| Crystal | Space group | Case | Theory | Remark | Result | experiment |
|---|---|---|---|---|---|---|
| Pb2MoO5 | I4mm | - | ωB97X | - | photon energy at which the absorption coefficient reaches 10 μm⁻¹ 8.067 eV; reflectivity R(λ = 589 nm) 8.966 %; optical constant n at 589 nm 1.855; extinction coefficient κ (λ = 589 nm) 0.000; optical constant n at 193 nm 2.107; extinction coefficient κ (λ = 193 nm) 0.000 | Pb2MoO5 (C2/m): refractive index 2.226 (mean index) |
| wolframite-type MgMoO4 | P2/c | substitutional lead impurity at the molybdenum site, site fraction 1/4 | r²SCAN+rVV10 | - | total spin magnetic moment of the cell 2 Bohr magnetons; maximum atom-resolved spin moment 0.758 Bohr magnetons | - |
| SrPtCuAl5 | Imm2 | (010) surface, 10.9 Å film | HSE06 | doubtful: it includes the strain energy of another functional's geometry | surface formation energy 1.30 J/m² | - |
| Ba2ZrTiO6 | Fm-3m | substitutional indium impurity at the titanium site, site fraction 1/4 | PBEsol | doubtful | total spin magnetic moment of the cell 0.339 Bohr magnetons; maximum atom-resolved spin moment 0.023 Bohr magnetons | - |
| Sc5In3N8 | P2/m | - | HSE06 | - | calculated maximum gap around the Fermi energy 1.988 eV; calculated gap between the highest occupied and lowest unoccupied levels 1.988 eV | - |
| ScHfTi2Sb2 | I4mm | (100) slab, film 9.9 angstroms in thickness | r²SCAN | - | electronic density of states near the Fermi level (within about 0.2 eV) 1.063 states/eV per atom | - |
| PbB2O3F2 | P31m | 2D form, 1 layer thick | HSE06+BSE | - | binding energy E_bind of the lowest momentum-direct exciton 2.088 eV; energy of the first bright exciton 3.157 eV | - |
| Mg2HfIn | P4/mmm | substitutional tungsten impurity at the hafnium site, site fraction 1/8 | SevenNet-0 (machine-learned potential) | - | substitutional energy 1.92 eV | - |
| Cs4BeP2 | R-3m | - | PET-OMAD-S (machine-learned potential) | - | incompressibility 16 GPa | - |
| In5Cl3I2 | C2/m | (100) slab, film 6.3 angstroms in thickness | WC | doubtful: it includes the strain energy of another functional's geometry | surface formation energy 0.12 J/m² | - |
| Fe5Pt4Ni | Pmmm | - | optPBE-vdW | - | electronic density of states near the Fermi level (within about 0.2 eV) 0.649 states/eV per atom; DOS spin polarization near EF -35.92 %; maximum atom-resolved spin moment 2.799 Bohr magnetons | - |
| TiPd14Sn | P4/mmm | neutral palladium vacancy (site 4 of 5), 32-atom simulation cell | r²SCAN+D3(BJ)-ATM | - | electronic density of states near the Fermi level (within about 0.4 eV) 0.893 states/eV per atom | - |